With vdW-DF2, we obtain for the (10-10) KCoCl<sub>3</sub> surface (space group P6<sub>3</sub>/mmc, hexagonal) (t<sub>film</sub> = 17.7 Å) (remark: doubtful: it includes the strain energy of another functional's geometry) a surface energy of 0.22 J/m². Calculations on the (001) Ba<sub>3</sub>Sr surface (space group Cmcm, orthorhombic) (t<sub>film</sub> = 6.8 Å) with HSE06 (remark: doubtful: it includes the strain energy of another functional's geometry) yield a surface energy of 0.30 J/m². With PBEsol, we obtain for the (10-11) Ta<sub>6</sub>V<sub>7</sub> surface (space group R-3m, rhombohedral) (t<sub>film</sub> = 8.5 Å) a surface energy of 2.95 J/m². With SevenNet-0 (machine-learned potential), we obtain for the (100) surface of ScBiO3 (space group P21/c) (13.0 Å film) a surface energy of 0.34 J/m². Calculations on the (11-20) VMo<sub>2</sub>C<sub>2</sub> surface (space group R-3m, rhombohedral) (t<sub>film</sub> = 5.9 Å) with PBEsol yield a surface energy of 3.32 J/m². With r2SCAN, we obtain for the (11-20) HfTaB<sub>4</sub> surface (space group P6/mmm, hexagonal) (t<sub>film</sub> = 4.7 Å) a surface energy of 3.17 J/m². Calculations on the (110) YSc<sub>2</sub>Ir<sub>3</sub> surface (space group P4/mmm, tetragonal) (t<sub>film</sub> = 4.6 Å) with r2SCAN yield a surface energy of 1.63 J/m². Calculations on the (11-20) surface of RbHgTlCl6 (space group P312) (13.6 Å film) with HSE06 (remark: doubtful: it includes the strain energy of another functional's geometry) yield a surface energy of 0.03 J/m². Calculations on the (010) Rb<sub>4</sub>IrO<sub>4</sub> surface (space group C2/m, monoclinic) (t<sub>film</sub> = 9.7 Å) with LDA (remark: doubtful: it includes the strain energy of another functional's geometry) yield a surface energy of 0.70 J/m². Calculations on the (10-10) Ti<sub>6</sub>In<sub>2</sub>N surface (space group P-3m1, trigonal) (t<sub>film</sub> = 5.1 Å) with PET-OMat-S (machine-learned potential) yield a surface energy of 1.44 J/m². Calculations on the (10-10) Sc<sub>3</sub>O surface (space group R-3c, rhombohedral) (t<sub>film</sub> = 4.8 Å) with SG4 (remark: doubtful: it includes the strain energy of another functional's geometry) yield a surface energy of 1.38 J/m². Calculations on the (11-20) Ta<sub>3</sub>MoGa<sub>2</sub>C<sub>2</sub> surface (space group P3m1, trigonal) (t<sub>film</sub> = 7.7 Å) with r2SCAN yield a surface energy of 2.64 J/m².